Compound & Case & Theory & Remark & Result \\
\hline
reaction NiCl$_{2}$* + Al* → AlCl* + NiCl* on Al-terminated Ni$_{2}$Al$_{3}$(10-11) & - & RPBE//rev-vdW-DF2 & this method puts whole depositions too far uphill & reaction energy E$_{rxn}$, non-interacting separate adsorbates -0.17 eV \\
amorphous GeS2 & reaction Ge-S + HBr → Ge-Br + H-S of one molecule with one Ge-S bond, at one 2.22 Å bond picked as typical, with the attacked Ge bonded to 4 S, and the leaving S to 2 Ge at an angle of 106° to the bond & r2SCAN on r2SCAN+rVV10 geometries & the same calculation in r2SCAN+rVV10 missed its lab check on reaction energies; a learned potential made the glass & reaction energy ΔE referenced to the isolated molecule and the bare glass, negative if favorable 0.39 eV \\
4H-SiC(0001) with a single hydrogen atom chemisorbed on each first-layer Si atom & etch step (*C)2SiH2 + H(g) → (*C)SiH2• + *CH (H• breaking the Si-C back bond, from the C side; once the site has reacted with 1 H2), 0.98 nm² slab model & HSE06-D3(BJ)//r2SCAN+rVV10 & not checked against measurements; on the hexagonally stacked one of this polytype's two terraces & reaction energy from separated reactants to product at the most favorable site found -0.46 eV \\
reaction N2H4* → 2 NH2* on Ir(111) precovered with 2.5 Me-amd per nm² & 1.61 nm² cell, Me-amd: N,N'-dimethylacetamidinate & r2SCAN+rVV10//rev-vdW-DF2 & not checked against measurements & reaction energy E$_{rxn}$, non-interacting separate adsorbates -1.05 eV \\
N atom transfer from adsorbed CH$_{2}$N to the Al-terminated NiAl(100) surface, leaving CH$_{2}$* & - & rev-vdW-DF2 & not checked against measurements & reaction energy E$_{rxn}$, non-interacting separate adsorbates -1.05 eV \\
hydroxylated α-Al2O3(0001), with 15.3 bridging OH per nm² & reaction O-H* + O-SiH2(NHtBu)* → (O)2SiH2* + tBuNH2 (later ligand exchange; following O-H* + SiH2(NHtBu)2 → O-SiH2(NHtBu)* + tBuNH2; the grafted Si is bonded to one O of the surface), 1.37 nm² cell & rev-vdW-DF2//r2SCAN+rVV10 & not checked against measurements & E$_{rxn}$ to the isolated products, best site sampled 0.41 eV \\
reaction Ti(CH3CH(CH3)O)* → Ti(CH3C(CH3)O)* + H* on Si/Ti-terminated C54-TiSi2(131) (axes a < b < c) & - & RPBE//rev-vdW-DF2 & this method puts whole depositions too far uphill & reaction energy E$_{rxn}$, non-interacting separate adsorbates 0.37 eV \\
hydrogenated amorphous silicon carbide (a-SiC:H, 42 at.% H, Si$_{40}$C$_{44}$H$_{60}$ cell) & reaction Si-C + HCl → Si-Cl + H-C of one molecule with one Si-C bond, typical-bond average, N = 3 & r2SCAN on r2SCAN+rVV10 geometries & the same calculation in r2SCAN+rVV10 missed its lab check on reaction energies; the glass is a bond-switching model; many such bonds gave no path & reaction energy ΔE referenced to the isolated molecule and the bare glass, negative if favorable 1.13 eV \\
F-terminated Si$_{0.5}$Ge$_{0.5}$(100)-(2×1) with one F per dimer atom & etch step (*Ge)(*Si)(*SiF)GeF + F2(g) → (*Ge)(*Si)GeF2 + *SiF2 (F2 breaking the Ge-Si dimer bond), at the Ge initially bonded to F (1.75 Å), Si (2.40 Å), Si (2.47 Å) and Ge (2.44 Å), breaking its 2.47 Å bond, 1.22 nm² cell & HSE06-D3(BJ)//r2SCAN+rVV10 & not checked against measurements; one random arrangement of the alloy & ΔE (separated reactants → product) -7.45 eV \\
surface reaction ZrI4* + AlCl2* → AlCl2I* + ZrI3* on Al-terminated D0_23-ZrAl3(110) & - & r2SCAN+rVV10//rev-vdW-DF2 & this method puts whole depositions too far uphill & reaction energy E$_{rxn}$, non-interacting separate adsorbates 0.18 eV \\
non-crystalline LaAlO$_{3}$ & reaction Al-O + HCl → Al-Cl + H-O of one molecule with one Al-O bond, for one 1.74 Å Al–O bond chosen for a low-energy transition state, attacked Al bonded to 4 O, leaving O bonded to 2 Al and 1 La at 114° and 139° to that bond & PBE0-D3(BJ) on r2SCAN+rVV10 geometries & the same calculation in r2SCAN+rVV10 missed its lab check on reaction energies; a learned potential made the glass; other bonds change too; the search is unsure in glasses with a metal; the molecule falls apart with no barrier; the attacked bond doesn't fully break & reaction energy ΔE referenced to the isolated molecule and the bare glass, negative if favorable -1.00 eV \\
*SiI$_{3}$OH → *SiI$_{3}$ + *OH on the Si-terminated (110) facet of Mo$_{5}$Si$_{3}$ & - & rev-vdW-DF2 & not checked against measurements; an adsorbed state has a lower form, perhaps behind a barrier & reaction energy E$_{rxn}$, non-interacting separate adsorbates -1.15 eV \\
reaction cyclo[C(CH$_{3}$)(SiCl)CHCHCHCH]* → cyclo[C(CH$_{3}$)(Si)CHCHCHCH]* + Cl* on Si-terminated HfSi(210) (axes b < c < a) & - & r2SCAN+rVV10//rev-vdW-DF2 & not checked against measurements & reaction energy E$_{rxn}$, non-interacting separate adsorbates 0.10 eV \\
Br-terminated Si(111) with one Br per top-layer Si atom & etch step (*Si)3SiBr + Cl(g) → Si-Cl-Si, with the radical bridging the two atoms whose bond has parted (Cl• breaking the Si-Si back bond), A = 1.15 nm² per surface cell & r2SCAN+rVV10 & not checked against measurements; without the halogen atom's spin-orbit coupling & reaction energy from the separated reactants to the product, at the best site found 0.44 eV \\
CH$_{3}$O* → CH$_{3}$* + O* step on the (001) face of Al/Cu-terminated η2-CuAl, indexed with b < c < a & - & RPBE//rev-vdW-DF2 & not checked against measurements & reaction energy E$_{rxn}$, non-interacting separate adsorbates -0.90 eV \\
amorphous Si$_{2}$N$_{2}$O surface with 1.7 NH$_{2}$/nm², 3.4 OH/nm² and 3.4 NH/nm² & etch step (*NH)2(*O)Si(OH) + HCl(g) → (*NH)2SiCl(OH) + *OH (HCl breaking the Si-O back bond), cleavage of the 1.66 Å bond of the Si initially coordinated by O at 1.62 and 1.66 Å and N at 1.70 and 1.73 Å, cell area 1.18 nm² & rev-vdW-DF2//r2SCAN+rVV10 & not checked against measurements; one patch of a glass that a learned potential made; one site of one small amorphous model; the surface is metastable, as it has a lower form & reaction energy from separated reactants to product at the most favorable site found -0.32 eV \\
α-cristobalite SiO2(101) with 4.9 single silanols per nm² & reaction O-Y(C5H5)2* + H2O → O-Y(C5H5)(OH)* + CpH (co-reactant's ligand exchange; following O-H* + YCp3 → O-Y(C5H5)2* + CpH; the grafted Y is bonded to one O and one OH of the surface), 1.63 nm² cell & rev-vdW-DF2//r2SCAN+rVV10 & not checked against measurements & E$_{rxn}$ (non-interacting reactants to non-interacting products) 0.73 eV; ΔE from infinitely separated reactants to infinitely separated products for the best of the sites tested -0.10 eV; energy of the adsorbed products relative to the separated reactants, prior to desorption -0.32 eV; ΔE$_{des}$ (gaseous product) 1.05 eV \\
surface reaction CHCHCHCHCHC_ads → CHCCHCHCHC_ads + H_ads on RuAl(110), Al/Ru termination & - & RPBE//rev-vdW-DF2 & not checked against measurements & reaction energy E$_{rxn}$, non-interacting separate adsorbates -0.63 eV \\
reaction H2* → 2 H* on Al/Sc-terminated Al3Sc(111) precovered with 16.4 Al per nm² & lateral cell area: 1.16 nm² & RPBE//rev-vdW-DF2 & not checked against measurements; the surface itself rearranges & reaction energy E$_{rxn}$, non-interacting separate adsorbates -0.54 eV \\
the reaction AlH(CH3)2* → AlH(CH3)* + CH3* on Al/Rh-terminated RhAl(110) precovered with 15.8 Al per nm² & 1.01 nm² cell & RPBE//rev-vdW-DF2 & this method puts whole depositions too far uphill; the surface itself rearranges; an adsorbed state may be short-lived & reaction energy E$_{rxn}$, non-interacting separate adsorbates -0.22 eV \\
non-crystalline In$_{2}$O$_{3}$ & reaction In-O + NH3 → In-NH2 + H-O of one molecule with one In-O bond, one scissile bond of 2.1 Å picked for a low-energy TS, attacked In centre bearing 5 O, departing O bearing 4 In at 109°, 122° and 123° to the scissile bond & r2SCAN on r2SCAN+rVV10 geometries & the same calculation in r2SCAN+rVV10 missed its lab check on reaction energies; a learned potential made the glass; other bonds change too; the search is unsure in glasses with a metal; includes a lasting rearrangement of the glass & reaction energy ΔE referenced to the isolated molecule and the bare glass, negative if favorable 0.93 eV \\
the reaction SiH3N(C(CH3)(NCH(CH3)2))(CH(CH3)2)* → iPr-amd* + SiH3* on Ni/Si-terminated NiSi(010) (axes b < a < c) & iPr-amd: N,N'-diisopropylacetamidinate & RPBE//rev-vdW-DF2 & not checked against measurements; a lower, chelated state may have been missed; a pose with a barely broken bond is lower; may include a sideways shift of the top layer, which this method favours & reaction energy E$_{rxn}$, non-interacting separate adsorbates -0.66 eV \\
non-crystalline Ta$_{3}$N$_{5}$ & reaction Ta-N + H2S → Ta-SH + H-N of one molecule with one Ta-N bond, one bond selected for low product energy, r = 1.94 Å, CN(attacked Ta) = 5 N, CN(leaving N) = 3 Ta, angles to the bond at the leaving atom 100° and 102° & rev-vdW-DF2 on r2SCAN+rVV10 geometries & the same calculation in r2SCAN+rVV10 missed its lab check on reaction energies; a learned potential made the glass; other bonds change too; the search is unsure in glasses with a metal; the molecule falls apart with no barrier; the attacked bond doesn't fully break & reaction energy ΔE referenced to the isolated molecule and the bare glass, negative if favorable -0.44 eV \\
non-crystalline Nb$_{2}$O$_{5}$ & reaction Nb-O + NH3 → Nb-NH2 + H-O of one molecule with one Nb-O bond, breaking one 1.84 Å bond, chosen for its low saddle-point energy, between an attacked Nb with 5 O ligands and a leaving O linking 2 Nb at an angle of 132° & r2SCAN on r2SCAN+rVV10 geometries & the same calculation in r2SCAN+rVV10 missed its lab check on reaction energies; a learned potential made the glass; other bonds change too; the search is unsure in glasses with a metal & reaction energy ΔE referenced to the isolated molecule and the bare glass, negative if favorable -0.89 eV \\